Q: What does TM give for Ag2CuGeS4 (space group I-4)?
A: The N(E) within ~0.2 eV of EF is 0.744 states/eV per atom.

Task: estimate the DFT-LDA result for BaLa2Hg3 (space group P4/mmm, tetragonal) (on the lattice of CaLa2Hg3).
Answer: N(E) within ~0.2 eV of EF 0.982 states/eV per atom

Q: What does AM05 give for MoPt2Al (space group P4/mmm, tetragonal)?
A: The N(E) within ~0.2 eV of EF is 0.723 states/eV per atom and the avg. Fermi velocity vF is 4.317 10⁵ m/s.

Q: What does GAM give for SnGe6C (space group R3m, rhombohedral)?
A: The N(E) within ~0.2 eV of EF is 0.064 states/eV per atom.

Q: What does HSE06 hybrid DFT give for rock salt hafnium carbide (space group Fm-3m, cubic) (+1% uniaxial strain along [110])?
A: The N(E) within ~0.2 eV of EF is 0.097 states/eV per atom, the total energy per atom referenced to zero strain is 1.695 meV/atom and the uniaxial stress (+ tensile, − compressive) is 4.451 GPa.

Task: estimate the WC result for LaFe2P2 (space group I4/mmm) (at 6 GPa).
Answer: N(E) within ~0.2 eV of EF 0.684 states/eV per atom

Q: What does DFT-LDA give for MoVSi2 (space group P2/m, monoclinic) (on the lattice of TiVSi2)?
A: The N(E) within ~0.2 eV of EF is 0.761 states/eV per atom and the avg. Fermi velocity vF is 5.007 10⁵ m/s.

Task: estimate the HSE06 hybrid DFT result for V3Mo3N4 (space group P4mm, tetragonal).
Answer: N(E) within ~0.2 eV of EF 0.302 states/eV per atom

Task: estimate the HSE03 result for TaWInC (space group P-6m2).
Answer: N(E) within ~0.2 eV of EF 0.369 states/eV per atom

Task: estimate the GGA-PBEsol result for Al4NAs3 (space group Amm2, orthorhombic) (+2% biaxial strain in the (010) plane) (remark: doubtful: the average over energy may be far from the value at the Fermi level itself, and can even change the other way).
Answer: N(E) within ~0.2 eV of EF 0.139 states/eV per atom

Q: What does WC give for NiCuIn (space group F-43m, cubic)?
A: The N(E) within ~0.2 eV of EF is 0.521 states/eV per atom and the avg. Fermi velocity vF is 7.245 10⁵ m/s.

Task: estimate the TASK result for BaWAs3 (space group C2/m, monoclinic).
Answer: N(E) within ~0.2 eV of EF 0.315 states/eV per atom

Q: What does r²SCAN+rVV10 give for PtAl3 (space group P63/mmc)?
A: The N(E) within ~0.2 eV of EF is 0.392 states/eV per atom.

Task: estimate the HSE06 hybrid DFT result for MnAg2AuS4 (space group I-42m, tetragonal).
Answer: N(E) within ~0.2 eV of EF 0.334 states/eV per atom, spin polarization ratio near the Fermi energy 76.90 % and largest atomic spin magnetic moment 3.841 μB

Q: What does LDA+SOC give for TaCu3 (space group P4/mmm, tetragonal)?
A: The N(E) within ~0.2 eV of EF is 0.683 states/eV per atom and the avg. Fermi velocity vF is 4.609 10⁵ m/s.

Q: What does r2SCAN meta-GGA give for TiRu6Rh (space group Fm-3m)?
A: The N(E) within ~0.2 eV of EF is 0.968 states/eV per atom.

Q: What does GAM give for tantalum phosphide (space group Pnma, orthorhombic) (remark: doubtful: it relaxed to a cell whose proportions differ from the given one's by over 8%)?
A: The N(E) within ~0.2 eV of EF is 0.270 states/eV per atom.

Task: estimate the GGA-PBEsol result for BaHg2 (space group Imma, orthorhombic) (on the lattice of BaIn2).
Answer: N(E) within ~0.2 eV of EF 0.742 states/eV per atom

Task: estimate the HSE06 hybrid DFT result for SrCoSi6 (space group P4/mmm).
Answer: N(E) within ~0.2 eV of EF 0.204 states/eV per atom

Task: estimate the GGA-PBEsol result for PdGa2 (space group I4/mcm, tetragonal).
Answer: N(E) within ~0.2 eV of EF 0.398 states/eV per atom

Task: estimate the WC result for V2Pd (space group Fd-3m, cubic).
Answer: N(E) within ~0.2 eV of EF 1.125 states/eV per atom

Task: estimate the r2SCAN meta-GGA result for MgAg2Zn (space group P4/mmm, tetragonal).
Answer: N(E) within ~0.2 eV of EF 0.249 states/eV per atom, orientationally averaged unscreened plasma frequency 8.687 eV, in-plane Drude plasma frequency 8.716 eV, c-axis Drude plasma frequency 8.629 eV, orientationally averaged ρλ figure of merit 9.266 10⁻¹⁶ Ω m² and in-plane ρ0 × λ (⊥ c) 9.121 10⁻¹⁶ Ω m²

Task: estimate the r2SCAN meta-GGA result for MgYSn2 (space group I4/mmm).
Answer: N(E) within ~0.2 eV of EF 0.424 states/eV per atom, avg. Fermi velocity vF 6.825 10⁵ m/s, orientationally averaged unscreened plasma frequency 5.448 eV, in-plane Drude plasma frequency 5.577 eV, c-axis Drude plasma frequency 5.181 eV and orientationally averaged ρλ figure of merit 13.36 10⁻¹⁶ Ω m²

Task: estimate the DFT-LDA result for CdGaBiSe (space group R3m, rhombohedral).
Answer: N(E) within ~0.2 eV of EF 0.027 states/eV per atom, shear modulus (VRH average) 21.65 GPa, isotropic Young's modulus in the Voigt–Reuss–Hill (VRH) scheme 56.82 GPa, second-order elastic constant C11 84.25 GPa, second-order elastic constant C12 35.36 GPa and second-order elastic constant C13 29.90 GPa

Q: What does MS-PBEl give for Ti4RuPd (space group P4/mmm) (-2% biaxial strain in the (001) plane) (remark: doubtful: the average over energy may be far from the value at the Fermi level itself, and can even change the other way)?
A: The N(E) within ~0.2 eV of EF is 0.712 states/eV per atom.

Q: What does HISS give for W3Rh (space group Pm-3m, cubic) (on the lattice of W3Ag)?
A: The N(E) within ~0.2 eV of EF is 0.777 states/eV per atom and the avg. Fermi velocity vF is 6.291 10⁵ m/s.

Q: What does vdW-DF-cx give for SiSn (space group P3m1, trigonal) (-1.2% biaxial strain in the (10-10) plane)?
A: The N(E) within ~0.2 eV of EF is 0.189 states/eV per atom.

Task: estimate the PBEsol+D3(BJ) result for epsilon1-copper germanide (+3% biaxial strain in the (010) plane, other dimensions held).
Answer: N(E) within ~0.2 eV of EF 0.293 states/eV per atom

Task: estimate the LAK result for Hf4InAl (space group P-6m2, hexagonal).
Answer: N(E) within ~0.2 eV of EF 0.877 states/eV per atom

Q: What does GGA-PBEsol give for CaAu5Zn (space group I-4m2, tetragonal) (remark: doubtful)?
A: The N(E) within ~0.2 eV of EF is 0.399 states/eV per atom.

Q: What does TM give for ZrHfRu2 (space group Fm-3m, cubic)?
A: The N(E) within ~0.2 eV of EF is 0.206 states/eV per atom and the avg. Fermi velocity vF is 4.838 10⁵ m/s.

Q: What does DFT-LDA give for AlB2-type ZrB2 (space group P6/mmm) (-0.5% biaxial strain in the (10-10) plane)?
A: The N(E) within ~0.2 eV of EF is 0.101 states/eV per atom, the total energy per atom referenced to zero strain is 1.030 meV/atom and the average in-plane stress (tensile positive) is -3.368 GPa.